Calculations on TiN in Fm-3m (in shear on (110) along [1-10], other stresses relaxed) with RPBE (remark: the same calculation in r2SCAN missed its lab check; in r2SCAN an instability sets in before the peak) yield an ideal shear strength (first peak of the true stress) of 25.4 GPa. Calculations on BN in F-43m (in shear on (111) along [-1-12], other stresses relaxed) with DFT (PBEsol) (remark: the same calculation in r2SCAN missed its lab check) yield an ideal shear strength (first peak of the true stress) of 91.8 GPa. Calculations on SiC in P63mc (4H polytype, in shear on (10-11) along [-12-10], other stresses relaxed) with RPBE (remark: the same calculation in r2SCAN missed its lab check) yield an ideal shear strength (first peak of the true stress) of 35.0 GPa. Calculations on Si in Fd-3m (in shear on (110) along [001], other stresses relaxed) with DFT (r2SCAN) (remark: this method missed its lab check) yield an ideal shear strength (first peak of the true stress) of 19.2 GPa and a ratio of the ideal strength to the shear modulus of 0.233. Calculations on an ordered alloy with scandium at a site fraction x = 1/8 on the aluminum sublattice of AlN in P63mc (wurtzite structure, neutral Al7ScN8 cell of symmetry P3m1, in shear on (10-10) along [-12-10], other stresses relaxed) with HSE06 on r²SCAN geometries (remark: not checked against measurements; earlier instabilities weren't tested) yield an ideal shear strength (estimated at r2SCAN's peak strain) of 13.4 GPa. With DFT (PBEsol), we obtain for Rh in Fm-3m (in shear on (111) along [11-2], other stresses relaxed) (remark: the same calculation in r2SCAN missed its lab check) an ideal shear strength (first peak of the true stress) of 13.9 GPa. Calculations on BaTiO3 in P4mm (tetragonal perovskite structure, in shear on (010) along [100], other stresses relaxed) with HSE06 on r²SCAN geometries (remark: the same calculation in r2SCAN missed its lab check; in r2SCAN the structure is unstable, or nearly so, even before it's strained; earlier instabilities weren't tested) yield an ideal shear strength (estimated at r2SCAN's peak strain) of 24.5 GPa. With RPBE, we obtain for TiSi2 in Fddd (C54 structure, axes b < a < c, in shear on (001) along [110], other stresses relaxed) (remark: the same calculation in r2SCAN missed its lab check) an ideal shear strength (first peak of the true stress) of 14.7 GPa. With DFT (PBEsol), we obtain for Ru in P63/mmc (in shear on (0001) along [1-100], other stresses relaxed) (remark: the same calculation in r2SCAN missed its lab check) an ideal shear strength (first peak of the true stress) of 18.5 GPa. Calculations on TaN in P-6m2 (WC-type structure, in shear on (0001) along [1-100], other stresses relaxed) with DFT (r2SCAN) (remark: this method missed its lab check) yield an ideal shear strength (first peak of the true stress) of 29.0 GPa and a ratio of the ideal strength to the shear modulus of 0.115. With RPBE, we obtain for Ga2O3 in C2/m (β-gallia-type structure, axes b < c < a, β = 104°, in shear on (100) along [00-1], other stresses relaxed) (remark: the same calculation in r2SCAN missed its lab check) an ideal shear strength (first peak of the true stress) of 11.2 GPa. With DFT (PBEsol), we obtain for C in Fd-3m (in shear on (111) along [-1-12], other stresses relaxed) (remark: the same calculation in r2SCAN missed its lab check; the crystal gives way abruptly) an ideal shear strength (first peak of the true stress) of 134.0 GPa. Calculations on ZnO in P63mc (wurtzite structure, in shear on (11-20) along [0001], other stresses relaxed) with HSE06 on r²SCAN geometries (remark: the same calculation in r2SCAN missed its lab check; in r2SCAN an instability sets in before the peak) yield an ideal shear strength (estimated at r2SCAN's peak strain) of 11.7 GPa. Calculations on RuAl in Pm-3m (in shear on (110) along [1-11], other stresses relaxed) with DFT (r2SCAN) (remark: this method missed its lab check; in r2SCAN an instability sets in before the peak) yield an ideal shear strength (first peak of the true stress) of 19.1 GPa and a ratio of the ideal strength to the shear modulus of 0.186. Calculations on Al2O3 in R-3c (corundum-type structure, in shear on (0001) along [1-100], other stresses relaxed) with DFT (PBEsol) (remark: the same calculation in r2SCAN missed its lab check) yield an ideal shear strength (first peak of the true stress) of 17.3 GPa. Calculations on Ge in Fd-3m (in shear on (001) along [110], other stresses relaxed) with RPBE (remark: the same calculation in r2SCAN missed its lab check) yield an ideal shear strength (first peak of the true stress) of 8.80 GPa. Calculations on GaAs in F-43m (under a constant hydrostatic pressure of 8 GPa, in shear on (111) along [11-2], other stresses relaxed, stress and strain counted from the hydrostatic state) with HSE06 on r²SCAN geometries (remark: not checked against measurements; a rough estimate, from a coarse k-mesh) yield an ideal shear strength (estimated at r2SCAN's peak strain) of 5.67 GPa. With RPBE, we obtain for NiSi in Pnma (MnP-type structure, axes b < a < c, in shear on (101) along [010], other stresses relaxed) (remark: the same calculation in r2SCAN missed its lab check; not well converged with the k-mesh, so an early peak may not be real) an ideal shear strength (first peak of the true stress) of 9.95 GPa. Calculations on an ordered alloy with Ga on 1 of 4 In sites in InP in F-43m (neutral In3GaP4 cell of symmetry P-43m, in shear on (111) along [11-2], other stresses relaxed) with DFT (r2SCAN) (remark: not checked against measurements; earlier instabilities weren't tested) yield an ideal shear strength (first peak of the true stress) of 5.29 GPa, an engineering shear strain at the peak stress of 38.5 % and a change in the ideal shear strength from the pure host's of 11.5 %. With RPBE, we obtain for Si3N4 in P63/m (β-Si3N4-type structure, in shear on (01-10) along [0001], other stresses relaxed) (remark: the same calculation in r2SCAN missed its lab check) an ideal shear strength (first peak of the true stress) of 19.0 GPa. With RPBE, we obtain for MgO in Fm-3m (in shear on (001) along [110], other stresses relaxed) (remark: the same calculation in r2SCAN missed its lab check) an ideal shear strength (first peak of the true stress) of 20.5 GPa. Calculations on Ti in P63/mmc (in shear on (10-10) along [-12-10], other stresses relaxed) with RPBE (remark: the same calculation in r2SCAN missed its lab check; in r2SCAN the structure is unstable, or nearly so, even before it's strained; sensitive to the electronic smearing; earlier instabilities weren't tested) yield an ideal shear strength (first peak of the true stress) of 3.17 GPa. With DFT (PBEsol), we obtain for GaN in P63mc (wurtzite structure, in shear on (11-20) along [0001], other stresses relaxed) (remark: the same calculation in r2SCAN missed its lab check; in r2SCAN an instability sets in before the peak) an ideal shear strength (first peak of the true stress) of 26.1 GPa.